Computed values

| Crystal | Symmetry | Case | Method | Remark | Result |
|---|---|---|---|---|---|
| Al₂Au₂Sr | P4/nmm | neutral Sr vacancy (VSr), supercell of 40 atoms | OFR2 | - | mean density of states in a window of roughly ±0.4 eV centred on EF 0.487 states/eV per atom |
| Sc₈C₅ | C2/m | neutral Sc vacancy (VSc) (site 3 of 3), 26-atom supercell, Sc-rich conditions | GGA-PBEsol | - | ΔEf 4.42 eV |
| Ta₃BaK₂O₉ | P-3m1 | W dopant on a Ta site (WTa) (site 2 of 2), 1 out of 6 | HISS | - | mean density of states in a window of roughly ±0.4 eV centred on EF 0.140 states/eV per atom |
| CuPd₇As₂ | I4/mmm | Ge dopant on an As site (GeAs), 1 out of 6 | r²SCAN | - | mean density of states in a window of roughly ±0.4 eV centred on EF 0.445 states/eV per atom |
| PbSrSe₂ | P4/mmm | (110) surface plane, film thickness 9.2 Å | r2SCAN+SOC | - | calculated electronic band gap 0.51 eV |
| AlPt₂ | Pnma | (100) surface plane, film thickness 8.1 Å | r²SCAN | - | surface energy per unit area 1.98 J/m² |
| Sn₆Au₅PtSb₆ | P1 | middle pair | r²SCAN | - | closest separation of the Pt atom pair 4.762 Å |
| Ru7Ni3 | P-6m2 | Co substituting for Ru (site 2 of 4), 14.3% Co | PBEsol+DMFT | - | largest persistent d-electron local moment in the paramagnet 0.556 μB; max. d-shell μ_inst 1.618 μB |
| Pt₂Se₃S | P-3m1 | - | DFT-LDA | doubtful: it includes the strain energy of another functional's geometry | alloy formation enthalpy from the P-3m1 parent compounds PtS₂ and PtSe₂ 5.539 meV/atom |
| In₈PAs₇ | Pmm2 | Si dopant on an As site (SiAs) (site 5 of 5), 1 out of 14 | GGA-PBEsol | - | calculated energy separation between the highest filled and lowest empty states 0.000 eV |
| In2CS | P-4m2 | - | DFT-LDA | - | K0 89 GPa |
| SnGe4S2Se3 | R3m | (11-20) surface, 3.9 Å film | HISS | - | calculated minimum direct band gap 1.836 eV |